Calculated properties

Within HSE06, the (11-20) surface plane of BaMgAgGa [R3m, no. 160] (thickness t = 4.7 Å) (remark: doubtful: it includes the strain energy of another functional's geometry) is found to have a surface energy σ of 0.61 J/m^2. Ti3Ir2Pd [P4/mmm, no. 123] was studied in PBEsol, where its E_form equals -0.76 eV per atom. PbCd3Se2TeS [Fmm2] was studied in r2SCAN, where its E_form equals -0.61 eV per atom. Within PET-OMAD-S+D3(BJ) (machine-learned potential), SrInGeH [P3m1] is found to have a mean atomic volume of 20.1 Å³ per atom. Within PBEsol, an isolated sheet of TiSSe (remark: doubtful) is found to have a vacuum work function of 5.54 eV. Within r2SCAN, the (010) surface plane of Ta2Ti3C5 [Immm, no. 71] (thickness t = 6.5 Å) is found to have a vacuum work function of 3.73 eV. Ni2SnS4 [Fd-3m] was studied in PBEsol, where its E_form equals -0.35 eV per atom. A neutral Sb vacancy in ErPtSb [F-43m] (24-atom cell) was studied in HSE06 (remark: doubtful: the run may have ended in a false, metastable or unconverged electronic or spin state), where its density of states within about 0.4 eV of the Fermi energy equals 0.292 states/eV per atom, its electron spin polarization in an energy window around E_F equals -59.91 % and its total magnetization of the cell equals 24.23 μB. The (11-20) surface of KTlCl2 [R3m] (4.3 Å film) was studied in HSE06, where its calculated direct gap E_g,dir equals 4.735 eV. The (10-10) surface plane of Y3PtAu2In3 [P-62m, no. 189] (thickness t = 13.3 Å) was studied in HSE06 (remark: doubtful), where its density of states within about 0.2 eV of the Fermi energy equals 0.519 states/eV per atom. Mg_Na in CsNaPH [P3m1, no. 156] (sublattice concentration 1/9) was studied in r²SCAN+D3(BJ), where its substitution energy E_sub equals 0.66 eV. Within PET-MAD-S 1.6 (machine-learned potential), Zr2Ta2WC5 [C2/m, no. 12] is found to have a mean atomic volume of 11.6 Å³ per atom. Within PBEsol, the (010) surface of Pb4SnS4Se [Cm] (4.2 Å film) is found to have an E_vac − E_CBM of 3.21 eV. Within PBEsol+DMFT, V_Sr^{0} in LiSr2RuO6 [Fm-3m, no. 225] (supercell of 40 atoms) is found to have a maximum dynamically screened moment of a d shell in the paramagnetic state of 0.246 μB and a largest instantaneous d-electron local moment of 1.710 μB. Within rev-vdW-DF2, SnSi7 [P21/m, no. 11] is found to have a density of states within about 0.4 eV of the Fermi energy of 0.130 states/eV per atom. Within HSE06, the (001) surface plane of KAl2NbO6 [C2/c, no. 15] (thickness t = 5.7 Å) is found to have an ionisation energy of 7.07 eV.